DFT results

B3LYP-D4/C-PCM run on cleavage of the Ge–H bond in the SiGe cluster model GeH₂(SiH₃)-H by aqueous F⁻, 3 additional explicit water molecules, 1 M etchant, direct pathway without adduct formation (remark: this method missed its lab check; ωB97M-V's barriers for Ge and SiGe are far above those from measured etch rates) finished: Gibbs free energy rise ΔG (25 °C, between the two barrier-defining points of ωB97M-V) = 180.2 kJ mol⁻¹